First-principles data

[PBE0-D3(BJ)] gaseous BCl2(iPr-amd), iPr-amd: N,N'-diisopropylacetamidinato: permanent electric dipole moment = 6.06 D, highest occupied molecular orbital eigenvalue, ε_HOMO = -6.66 eV, calculated HOMO–LUMO gap = 6.10 eV, ZPE correction to the electronic energy = 662.2 kJ/mol, standard molar entropy at 298 K = 536 J/(mol K), harmonic wavenumber of the most intense infrared absorption = 1596 cm^-1
[ωB97M-V/SMD//B3LYP-D4 with no outer waters] aqueous [AsCl2(OH)], trigonal pyramidal, singlet: As partial atomic charge (IAO) = 1.13 e, IAO atomic charge averaged over the Cl ligands = -0.37 e, hydroxo ligand charge q(OH) from IAO population analysis = -0.39 e, net atomic charge of the most positive H from IAO population analysis = 0.424 e
[r2SCAN+rVV10] H-terminated Si(001)-2×1 (except at the reaction site), reaction Si3H8(g) → Si3H7* + H* (dissociative adsorption) at the two atoms of one dimer (bare Si and bare Si), calculated in a cell of 2.36 square nanometers: ZPE(TS) − ZPE(adsorbed reactants) = -0.01 eV, zero-point energy correction to the transition-state energy relative to the separated reactants = 0.01 eV, zero-point vibrational energy (ZPVE) correction to the adsorption energy prior to reaction = 0.03 eV, zero-point correction to the reaction energy (from the separated reactants to the product) = 0.05 eV
[rev-vdW-DF2] step in which adsorbed CH₃CH(CH₃)NC(CH₃)NC(CH₂)CH₃ and adsorbed O react to give adsorbed CH₃CH(CH₃)NC(CH₃)NC(CH₂)CH₂ and adsorbed OH on Cu(111): d(C–H) at the transition state for the bond being cleaved = 1.40 angstrom, TS H···O distance (bond formation) = 1.21 angstrom, ν‡ (magnitude of the imaginary frequency, fixed slab) = 1139 cm^-1, q_ads(TS), net Bader charge = -1.28 e, ZPE correction to the forward barrier = -0.13 eV
[PBEsol on HSE06 geometries] bixbyite In₂O₃, chromium-for-indium substitution (CrIn), charge 0, spin 3/2, on the In site with 6 O at a mean 2.18 Å, about S6 symmetry, nucleus: In with 6 O at 2.13 to 2.24 Å, 3.81 Å from the atom with the most spin, mean of 6 alike (remark: the sign means little, as η is near 1): C_Q(¹¹⁵In) = 111 MHz
[rev-vdW-DF2] the reaction Mo(cyclo[C(CH2CH2)CHCHCHCH])(EtCp)* → Mo(EtCp)* + cyclo[C(CH2CH2)CHCHCHCH]* on Mo(110): d(Mo–C) at the transition state for the bond being cleaved = 3.33 angstrom, ν‡ (magnitude of the imaginary frequency, fixed slab) = 63 cm^-1, q_ads(TS), net Bader charge = -1.28 e, ZPE correction to the forward barrier = 0.13 eV
[r2SCAN] TiSi2 (Fddd), Zn on Ti's site: Bader charge on Zn = 0.27 e, local magnetic moment on Zn = 0.0 μ_B, relaxation volume ΔV_rel = 2.2 Å³, nearest Zn–Si separation = 2.60 angstrom, nearest Zn–Ti separation = 3.19 angstrom
[RPBE//rev-vdW-DF2] CH3CNCH2 adsorbed on Al-terminated θ-CuAl2(001) (remark: the same calculation in rev-vdW-DF2 missed its lab check): formation energy relative to CH₄(g), NH₃(g) and H₂(g) = 3.71 eV
[r2SCAN] interstitial H in amorphous In-Zn-O with an In/Zn atomic ratio of 1/3, 153-atom model no. 1, E_F = E_CBM, chemical potential from ½H₂ (remark: a learned potential made the glass; not checked against measurements): formation energy of the most favorable site in the +1 charge state = -1.33 eV, minimum formation energy across sites in the -1 charge state, excluding non-hydride configurations at -1 = 1.22 eV
[PBE0-D3(BJ)//ωB97X-D3(BJ)] gas-phase dissociative ionization e⁻ + dmbd → CH3C(CH2)CCH2⁺ + CH3 + 2 e⁻, parent molecule: 2,3-dimethyl-1,3-butadiene: reaction threshold energy from thermochemistry at 0 K = 11.06 eV
[r2SCAN-D4//ωB97X-D3(BJ)] the gas-phase ion-pair formation e⁻ + Ti(NH2)2(NMe2)2 → Ti(NH2)(NMe2)2⁺ + NH2⁻ + e⁻ (remark: not checked against measurements): reaction threshold energy from thermochemistry at 0 K = 8.87 eV
[PBEsol] Al (Fm3̄m, #225), zirconium–vacancy pair moving on the aluminum sublattice, path: the lowest for long-range travel (remark: this method missed its lab check): migration volume (positive if pressure raises the barrier) = -1.0 Å³, rate of change of the diffusion barrier with equibiaxial tensile strain in the (111) plane, lowest value over orientations = -7 meV/%, highest slope of migration energy vs. tensile biaxial strain in the (111) plane among hop orientations = 18 meV/%, min. dE_m/dε over orientations (uniaxial stress ∥ [100], tensile ε > 0) = -85 meV/%, largest (most positive) strain coefficient of the migration energy among orientations, under uniaxial tension along [100] = 45 meV/%
[PBEsol + defect scattering theory] Ni₂Si (Pnma, #62), tungsten-for-nickel substitution (WNi), Wyckoff 4c site of Ni, shortest interatomic distance 2.32 Å (to Si) (remark: not checked against measurements): orientationally averaged specific residual resistivity (dilute limit) = 34.2 μΩ cm per at.%
[r2SCAN + transition-state theory] interstitial H in non-crystalline InGaZnO₄, independent structural model 8 with 168 atoms (remark: a learned potential made the glass; the activation energy is too high, to judge by measurements; corrected for the glass's own relaxation): activation energy for defect diffusion (charge +1, 100–400 °C) = 1.22 eV, log10 of the diffusion pre-exponential factor D_0 in cm²/s, charge state +1, 100 to 400 °C = -2.5
[r2SCAN ΔSCF on r2SCAN+rVV10 geometries] p(2×2) asymmetric-dimer reconstruction of clean Ge(100), C atom (in C2H5Zn; bonded to 3 H and C) of reacted ZnEt2 (split into C2H5Zn (on Ge) and C2H5 (on Ge)), 0.78 nm⁻² coverage (remark: its lab check passed, but had no case like this; other products may be lower): C 1s XPS peak position on a binding-energy scale zeroed at the adsorbate-free surface's vacuum level and calibrated with one measured line = 289.08 eV
[r2SCAN] metal-insulator-metal stack (amorphous HfO₂, TaN(001) electrodes), O atom (bonded to 1 Ta at 2.12 Å and 3 Hf at 2.17 to 2.22 Å; 2.0 Å into the amorphous HfO2 from the electrode's outer plane) in a stack (remark: one small model of the interface): O Bader charge (ground state) = -1.37 e, electron gain on the core-hole atom in bands within about 1 eV of the Fermi level = 0.00
[scalar-relativistic r2SCAN] an isolated pair of neutral Ti and Lu atoms, lowest electronic state found: excitation energy from the lowest to the next electron configuration found at 0.35 Å = 0.61 eV, excitation energy from the lowest to the next electron configuration found at 0.4 Å = 0.61 eV, excitation energy from the lowest to the next electron configuration found at 0.45 Å = 0.76 eV, excitation energy from the lowest to the next electron configuration found at 0.5 Å = 0.87 eV, excitation energy from the lowest to the next electron configuration found at 0.6 Å = 0.81 eV, excitation energy from the lowest to the next electron configuration found at 0.7 Å = 0.27 eV
[TASK] O vacancy next to 2 substitutional N on 2 neighboring O sites, near the interface of amorphous Al₂O₃ on amorphous InGaZn₄O₇, 0.2 Å from interface 1 on the amorphous Al₂O₃ side (remark: one site in one model; shallow levels aren't counted; a nearby site is lower; a lower state of another sort isn't counted; includes a wider rearrangement of the stack): stable charge state q at E_F = E_V (amorphous InGaZn₄O₇) = 4 e, equilibrium charge state at E_F = E_C in a-InGaZn₄O₇ = 0.00 e
[rev-vdW-DF2//r2SCAN+rVV10] amorphous Al₂O₃ with 7.2 OH per 100 Å² of surface, full inhibitor layer of butyltrihydroxysilane (bound by Si(nBu)(OH)3 + OH* → SiC4H11O3* + H2O), inhibitor coverage 3.6 nm⁻² (molecules), 1.11 nm² cell (remark: r2SCAN+rVV10 missed its lab check on layers' densities and losses; one patch of a glass that a learned potential made; sensitive to the site; the slab has a lower form): average energy change of the reaction per molecule = -1.01 eV, ΔE_rxn for re-adsorbing the most weakly bound molecule = -1.17 eV
[LDA] layered hexagonal (held flat) AlN with B on 25% of the cation sites, with the dopants filling whole columns along c, stress-free, Al36B12N48 cell (remark: not checked against measurements): cell length a = 3.175 angstrom, lattice parameter c = 4.056 angstrom
[r2SCAN-D4//ωB97X-D3(BJ)] gas-phase DI channel e⁻ + NH₂OH → 2e⁻ + H₂NO⁺ + H, parent molecule: hydroxylamine: reaction threshold energy from thermochemistry at 0 K = 12.34 eV
[B2GP-PLYP-D3(BJ)//ωB97X-D3(BJ)] the gas-phase ion-pair formation e⁻ + PMe2(NHMe) → PMe2⁻ + NHMe⁺ (rearranged) + e⁻ (remark: not checked against measurements): reaction threshold energy from thermochemistry at 0 K = 8.59 eV
[r2SCAN] WSi₂ (I4/mmm, #139), substitutional Ti on the W site at a stacking fault on the (110) plane, displacement vector 1/4[11̄1] (remark: not checked against measurements): segregation energy at the site closest to the fault plane (negative = bound) = -0.344 eV
[transition-state theory on r2SCAN-D4//PBE0-D3(BJ)] gas-phase reaction V(NMe2)4 + H2O → V(NMe2)3(OH) + HNMe2 (remark: not checked against measurements; the barrier from the reactants' complex may be much higher): common logarithm of the pseudo-unimolecular rate constant in s⁻¹ at 200 °C with the co-reactant at 100 Pa = 1.4, common logarithm of the pseudo-unimolecular rate constant in s⁻¹ at 300 °C with the co-reactant at 100 Pa = 1.6, common logarithm of the pseudo-unimolecular rate constant in s⁻¹ at 400 °C with the co-reactant at 100 Pa = 1.8
[B2GP-PLYP-D3(BJ)//ωB97X-D3(BJ)] gas-phase dissociation MgH(OMe) → MgH + OCH3 (remark: not checked against measurements): ΔE_diss(0 K) = 4.17 eV
[ωB97M-V/SMD//B3LYP-D4 with no outer waters and a literature proton hydration energy] formation of [Sn(SO₄)(OH)₂(H₂O)₃] from [Sn(OH)₄(H₂O)₂], HSO₄⁻ and H⁺ in aqueous solution with release of H₂O, ligand, in any protonation state: sulfate (remark: not checked against measurements, and ωB97M-V/SMD's mean absolute error on binding constants is 8.1 log units): logarithmic equilibrium constant log K at 25 °C = 2.6, standard Gibbs free energy of reaction at 25 °C = -14.7 kJ/mol
[rev-vdW-DF2//r2SCAN+rVV10] HfCl₄ on the GaN(101̄0) surface, terminated by F on the outermost Ga and H on the outermost N, one per atom, undissociated, 1.01 molecules/nm² (remark: not checked against measurements; at best metastable, as a reacted form is lower in r2SCAN+rVV10): electronic adsorption energy ΔE_ads, exothermic negative = -1.31 eV
[scalar-relativistic Hartree-Fock] an isolated pair of neutral As and Mo atoms, lowest electronic state found, head-on collision, by centre-of-mass energy (remark: not checked against measurements): distance of closest approach at 1 eV = 2.104 angstrom, distance of closest approach at 3 eV = 1.933 angstrom, distance of closest approach at 10 eV = 1.674 angstrom, distance of closest approach at 30 eV = 1.417 angstrom, distance of closest approach at 100 eV = 1.125 angstrom, distance of closest approach at 300 eV = 0.863 angstrom
[r2SCAN+rVV10] antipolar orthorhombic Pbca HfO₂ with 1.56% uncompensated O vacancies on the O sites, lattice-matched to the (111) plane of the polar phase at +2% biaxial strain, in its own lowest-energy orientation, Hf₃₂O₆₃ supercell: mean q_B(Hf) = 2.70 e, mean q_B(O) = -1.37 e
[scalar-relativistic r2SCAN] isolated system of one neutral carbon atom and one neutral molybdenum atom, pair potential normalized to the Coulomb repulsion of the bare nuclei, lowest electronic state obtained (remark: not checked against measurements): interatomic screening function at 1.5 Å separation = -0.00157
[r2SCAN on r2SCAN+rVV10 geometries] clean (010) face of orthorhombic NiSi (Pnma, shortest axis b), adsorbed atomic H, 0.89 nm⁻² coverage (remark: the thin slab distorts; the surface is metastable, as it has a lower form): work function with the adsorbate present = 4.76 eV
[r2SCAN] amorphous multicomponent oxide with In, Ga and Zn cations in a mole ratio of 5:1:3, O atom (bonded to 2 In and 2 Zn; 3.47 Å from the defect) at an O vacancy holding one H (charge -1; as H on metal; the missing O was bonded to 2 In, 1 Ga and 1 Zn; nearest metals Ga at 2.0 Å, In at 2.2 Å, In at 2.2 Å, Zn at 2.3 Å and In at 3.4 Å) (remark: such values missed their lab check; a learned potential made the glass; it may ionize in a larger cell; metals trap two of the electrons, and in HSE06 such forms are almost never as stable as charge +1): ¹⁷O quadrupolar coupling constant C_Q = 2.59 MHz, η (EFG) = 0.60